DFT results

| Compound | Space group | Case | Functional | Mean outward relaxation of the nearest neighbours around the defect [Å] | Largest host-atom relaxation distance [Å] |
|---|---|---|---|---|---|
| Be5Zn5S8Te2 | Cm | neutral Zn-on-Be antisite (site 3 of 5), 40-atom cell | HSE06 hybrid DFT | 0.158 | 0.167 |
| In3Al5P6Sb2 | Cm | neutral Sb-on-In antisite (site 3 of 3), 48-atom cell | r2SCAN meta-GGA | 0.150 | 0.357 |
| Nb2WCN2 | P-6m2, No. 187 | neutral V_C, 24-atom cell | r2SCAN meta-GGA | 0.025 | 0.027 |
| La2AgCu3As4 | P-4m2 | neutral Cu vacancy (4-fold site), 30-atom cell | r2SCAN meta-GGA | 0.090 | 0.100 |